a shorted capacitor of wurtzite Al0.67Sc0.33N (0001) on Pt(111) and under W-ended WN(0001) (8 cation planes thick, ordered alloy with zigzag chains of the rarer cation, fcc Pt and NiAs-type WN strained to fit the film, abrupt single-domain model, polarized away from the top interface, planes counted from the interface that the polarization points away from) was studied in r2SCAN+rVV10 (remark: not checked against measurements), where its mean cation Bader charge in cation plane 1 equals 2.17 e, its mean cation Bader charge in cation plane 2 equals 2.23 e, its mean cation Bader charge in cation plane 3 equals 2.23 e, its mean cation Bader charge in cation plane 4 equals 2.22 e, its mean cation Bader charge in cation plane 5 equals 2.22 e and its mean cation Bader charge in cation plane 6 equals 2.23 e. Within r2SCAN+rVV10, a short-circuited metal-insulator-metal stack (metal: Pd(111), insulator: wurtzite Ga0.67Sc0.33N(0001)) (thickness 8 cation layers, zigzag-chain ordering of the minority cation, fcc-Pd strained to the film's in-plane lattice, single domain, abrupt interfaces, P pointing from the first layer to the last) (remark: not checked against measurements) is found to have a mean cation Bader charge in cation plane 1 of 1.69 e, a mean cation Bader charge in cation plane 2 of 1.70 e, a mean cation Bader charge in cation plane 3 of 1.70 e, a mean cation Bader charge in cation plane 4 of 1.70 e, a mean cation Bader charge in cation plane 5 of 1.70 e and a mean cation Bader charge in cation plane 6 of 1.70 e. a short-circuited Mo(110)/Hf0.5Zr0.5O2(001)/Mo(110) capacitor with a polar Pca2_1 film (8 cation planes thick, ordered alloy, bcc Mo strained to fit the film, abrupt single-domain model, polarization counted from cubic fluorite, with Ti in place of the metal of the electrode's first plane at its top interface, polarized toward the top interface, planes counted from the interface that the polarization points away from) was studied in r2SCAN+rVV10 (remark: not checked against measurements), where its mean cation Bader charge in cation plane 1 equals 2.42 e, its mean cation Bader charge in cation plane 2 equals 2.67 e, its mean cation Bader charge in cation plane 3 equals 2.67 e, its mean cation Bader charge in cation plane 4 equals 2.67 e, its mean cation Bader charge in cation plane 5 equals 2.67 e and its mean cation Bader charge in cation plane 6 equals 2.67 e. Within r2SCAN+rVV10, a short-circuited RuO2(101)/AlN(0001)/RuO2(101) capacitor with a wurtzite film and O-terminated electrodes (8 cation planes thick, rutile RuO2 strained to fit the film, single domain, polarized from bottom to top, with one N moved from the film's outermost layer into the electrode at the bottom interface, one per 50 Å², neutral cell, planes counted from the interface that the polarization points away from) (remark: not checked against measurements; an electrode reconstructed; the vacancy moved or changed its form; the defect may be spread over several sites) is found to have a mean cation Bader charge in cation plane 1 of 2.43 e, a mean cation Bader charge in cation plane 2 of 2.40 e, a mean cation Bader charge in cation plane 3 of 2.40 e, a mean cation Bader charge in cation plane 4 of 2.40 e, a mean cation Bader charge in cation plane 5 of 2.40 e and a mean cation Bader charge in cation plane 6 of 2.40 e. Within r2SCAN+rVV10, a shorted capacitor of polar (Pca21) Hf0.5Zr0.5O2 (001) between W(110) electrodes (8 cation planes thick, ordered alloy, bcc W strained to fit the film, abrupt single-domain model, polarization counted from cubic fluorite, polarized from bottom to top, with one added O atom between cation planes 1 and 2 from the bottom, one per 79 Å², neutral cell, planes counted from the interface that the polarization points away from) (remark: not checked against measurements) is found to have a mean cation Bader charge in cation plane 1 of 2.49 e, a mean cation Bader charge in cation plane 2 of 2.66 e, a mean cation Bader charge in cation plane 3 of 2.67 e, a mean cation Bader charge in cation plane 4 of 2.67 e, a mean cation Bader charge in cation plane 5 of 2.67 e and a mean cation Bader charge in cation plane 6 of 2.67 e. Within r2SCAN+rVV10, a shorted capacitor of polar (Pca21) ZrO2 (111) between Ru(0001) electrodes (6 cation planes thick, hcp Ru strained to fit the film, abrupt single-domain model, polarization counted from cubic fluorite, polarized from bottom to top, with one O vacancy just above cation plane 4 from the bottom (by its place in the cubic fluorite), on a site that is fourfold in the bulk, one per 46 Å², neutral cell, planes counted from the interface that the polarization points away from) (remark: not checked against measurements) is found to have a mean cation Bader charge in cation plane 1 of 2.58 e, a mean cation Bader charge in cation plane 2 of 2.68 e, a mean cation Bader charge in cation plane 3 of 2.68 e, a mean cation Bader charge in cation plane 4 of 2.47 e, a mean cation Bader charge in cation plane 5 of 2.62 e and a mean cation Bader charge in cation plane 6 of 2.51 e. Within r2SCAN+rVV10, a T-phase (P4mm) BaTiO3 (001) layer between two grounded Al (001) contacts (16 cation planes thick, ending in TiO2 below and BaO above, fcc Al strained to fit the film, started as one domain, polarized toward the top interface, polarity named as it started, planes counted from the interface that the polarization points away from) (remark: not checked against measurements; the film split into two opposed domains, so its polarization and field are only means; an electrode reconstructed) is found to have a mean cation Bader charge in cation plane 1 of 2.02 e, a mean cation Bader charge in cation plane 2 of 1.56 e, a mean cation Bader charge in cation plane 3 of 2.26 e, a mean cation Bader charge in cation plane 4 of 1.56 e, a mean cation Bader charge in cation plane 5 of 2.27 e and a mean cation Bader charge in cation plane 6 of 1.56 e.